Calculated properties

BaSrTh2N4 (R-3m)
functional: r2SCAN+rVV10
density: 8.18 g/cm³
energy above competing phases: 17 meV/atom
cohesive energy: 6.03 eV/atom

La4NiN4 (I4/mmm)
functional: DFT (PBEsol)
density: 7.18 g/cm³
states at Fermi level: 0.33 per eV per atom

TlSe-type In0.5Ga0.5Se
functional: r2SCAN+rVV10
density: 5.63 g/cm³
cohesive energy: 3.21 eV/atom

Na2ThSb2 (P-3m1)
functional: r2SCAN+rVV10
density: 5.53 g/cm³
energy above competing phases: 30 meV/atom
cohesive energy: 3.63 eV/atom

BaSn (Cmcm)
functional: r2SCAN meta-GGA
density: 5.32 g/cm³
energy above competing phases: -60 meV/atom
cohesive energy: 3.50 eV/atom
states at Fermi level: 0.25 per eV per atom

Li2MgPb3 (P4/mmm)
functional: r2SCAN meta-GGA
density: 7.80 g/cm³
energy above competing phases: 19 meV/atom
cohesive energy: 2.46 eV/atom
states at Fermi level: 0.35 per eV per atom

RbAc2CuSeS3 (Ama2), no spin
functional: r2SCAN meta-GGA
density: 5.36 g/cm³
cohesive energy: 4.79 eV/atom

NaTaN2 (P2/c)
functional: r2SCAN meta-GGA
density: 8.06 g/cm³
cohesive energy: 5.77 eV/atom

RuPdAs4 (Fdd2)
functional: DFT (PBEsol)
density: 8.02 g/cm³

LiGaGe-type LiZnSb
functional: r2SCAN meta-GGA
density: 5.31 g/cm³
energy above competing phases: -45 meV/atom
cohesive energy: 2.32 eV/atom
measured: density = 5.222 g/cm³ (GaGeLi type)

K2SnBi (P4/mmm)
functional: r2SCAN+rVV10
density: 5.22 g/cm³
energy above competing phases: 187 meV/atom
cohesive energy: 2.24 eV/atom
states at Fermi level: 0.47 per eV per atom

AuGaAl (P4/nmm)
functional: r2SCAN meta-GGA
density: 8.84 g/cm³
energy above competing phases: -1 meV/atom
cohesive energy: 3.64 eV/atom
states at Fermi level: 0.31 per eV per atom

potarite (PdHg) (P4/mmm)
functional: r2SCAN meta-GGA
density: 14.57 g/cm³
energy above competing phases: -24 meV/atom
cohesive energy: 2.51 eV/atom
states at Fermi level: 0.25 per eV per atom
measured: density = 14.88 g/cm³ (potarite, measured on natural mineral)

NaCrTe2 (P-3m1)
functional: r2SCAN+rVV10
density: 5.30 g/cm³
energy above competing phases: -52 meV/atom
cohesive energy: 3.23 eV/atom

Hg(CNO)2 (R-3m)
functional: r2SCAN+rVV10
density: 4.33 g/cm³
energy above competing phases: 1002 meV/atom
cohesive energy: 4.10 eV/atom

HfO(ClO2)2 (C2/m)
functional: r2SCAN meta-GGA
density: 3.44 g/cm³
energy above competing phases: 360 meV/atom
cohesive energy: 4.00 eV/atom

RuIrSb2 (P21/m)
functional: r2SCAN meta-GGA
density: 11.91 g/cm³
energy above competing phases: 96 meV/atom
cohesive energy: 4.86 eV/atom
states at Fermi level: 0.20 per eV per atom

AuPo2Cl (Cmcm)
functional: r2SCAN+rVV10
density: 9.43 g/cm³
energy above competing phases: -29 meV/atom
cohesive energy: 2.84 eV/atom
states at Fermi level: 0.10 per eV per atom

2H-BaNiO3 (P63/mmc)
functional: r2SCAN+U+rVV10
density: 6.23 g/cm³
energy above competing phases: -72 meV/atom

CaMg4Pb2Ge (Amm2)
functional: r2SCAN meta-GGA
density: 4.77 g/cm³
energy above competing phases: 116 meV/atom
cohesive energy: 2.57 eV/atom
states at Fermi level: 0.38 per eV per atom

LiBiSn2Te4 (C2/m)
functional: r2SCAN+rVV10
density: 6.53 g/cm³
energy above competing phases: 14 meV/atom
cohesive energy: 3.08 eV/atom

HgZn3Ge2S8 (C2)
functional: r2SCAN meta-GGA
density: 4.26 g/cm³
energy above competing phases: 14 meV/atom
cohesive energy: 3.20 eV/atom

Bi2CdS3Cl2 (C2/m)
functional: r2SCAN meta-GGA
density: 5.83 g/cm³
cohesive energy: 2.88 eV/atom

Cd3Se (P4/mmm)
functional: r2SCAN meta-GGA
density: 6.88 g/cm³
energy above competing phases: 307 meV/atom
cohesive energy: 1.51 eV/atom
states at Fermi level: 0.25 per eV per atom